Computed values

Co solute at the fcc Ir Σ5 (001) twist boundary, solute coverage 1.35 atoms/nm² by RPBE (remark: the same calculation in r2SCAN missed its lab check) → min. E_seg, E(most stable segregation site) − E(most stable site in bulk Ir) -0.18 eV